NW [Pm-3m], B_i defect, ground-state site, B–W coordination number 6, boron uptake from B2H6 with H2 evolution
functional: PBEsol on rescaled r2SCAN geometries
remark: not checked against measurements
solution energy (without zero-point energy): -0.16 eV
solution energy (with zero-point energy from r2SCAN): -0.45 eV

NiSi2 [Fm-3m], Ti_Ni defect, element-rich limits at μ_i = μ_i(pure element) or where a vacancy formation energy reaches zero, other compounds neglected
functional: optB86b-vdW on r2SCAN geometries
remark: not checked against measurements
solution energy (Ni-rich, Ti from bulk Ti): 1.74 eV
solution energy (Si-rich, Ti from bulk Ti): 0.76 eV

NTa [P-6m2], bromine trapped by the tantalum vacancy, Br with 6 N and 7 Ta neighbors, including Ta vacancy formation, chemical potentials from gaseous Br2 for Br and the pure element for Ta
functional: RPBE on rescaled r2SCAN geometries
remark: not checked against measurements
solution energy (without zero-point energy): 7.68 eV
solution energy (with zero-point energy from r2SCAN): 7.71 eV

interstitial Ru in amorphous Ge2As3Se5, charge state +2, E_F at midgap, averaged over the lowest-energy site of each cell
functional: PBEsol on r2SCAN geometries
remark: not checked against measurements; a learned potential made the glass; the guest binds to a flaw of the glass in some cells; the glass settled further in some cells
solution energy (against bulk Ru): 0.70 eV
solution energy (against a free Ru atom): -7.07 eV

Re [P63/mmc], Rh_Re defect
functional: r²SCAN
remark: not checked against measurements
solution energy (against bulk Rh): -0.55 eV

CTa [Fm-3m], Sb_C defect
functional: r²SCAN
remark: not checked against measurements; may not be converged with the cell's size
solution energy (against bulk Sb and diamond): 8.56 eV

interstitial Ge in Si-rich a-SiN:H (13 at.% H), charge state +4, E_F at midgap, averaged over the lowest-energy site of each cell
functional: DD-PBE0 on r2SCAN geometries
remark: not checked against measurements; the glass is a bond-switching model
solution energy (against a free Ge atom): 3.49 eV

ZrSi2 [Cmcm], interstitial Sn
functional: PBEsol on r2SCAN geometries
remark: not checked against measurements; it pushes an atom of Si off its site
solution energy (against bulk Sn): 3.81 eV